Computed values

At the r2SCAN on HSE06 geometries level, the Sc_Hf–La_Hf pair in ordered Hf0.5Zr0.5O2 [Pc] (polar orthorhombic phase, Hf and Zr in alternate (001) planes, charge -1, spin 1/2, about C1 symmetry, nucleus: Zr with 7 O at 2.03 to 2.30 Å, 3.96 Å from the atom with the most spin) (remark: this charge is never the stable one; the isotropic part is numerically unsure by about 3 MHz; the isotropic part lacks core polarization; in a test radical the isotropic part was over 25% off the all-electron value) shows a ⁹¹Zr isotropic hyperfine coupling constant of -17.7 MHz.